{"formula": "4H polytype SiC(11-20), adsorbed H coverage 11.2 nm⁻² on the initially clean surface", "case": "reaction H(g) → H(surface), 1.07 nm² supercell", "xc": "HSE06//r2SCAN+rVV10", "remark": "r2SCAN+rVV10 missed its lab check on metals", "avg. reaction energy, zero to current coverage [eV]": -3.56}
{"formula": "β-gallium oxide", "sg": "#12", "case": "nearest-neighbor S_O–Be_Ga pair, charge 0, spin 1/2, on the Ga site with 4 O at a mean 1.84 Å and the O site with 3 Ga at a mean 1.91 Å, about Cs symmetry, nucleus: S with 1 Be at 2.17 Å and 2 Ga at 2.32 Å, part of the defect and with the most spin", "xc": "PBEsol on HSE06 geometries", "remark": "this charge is never the stable one; the isotropic part lacks core polarization", "isotropic ³³S hyperfine constant [MHz]": 19.4, "uniaxial hyperfine constant (A∥ − a)/2 of sulfur-33 [MHz]": 62.3}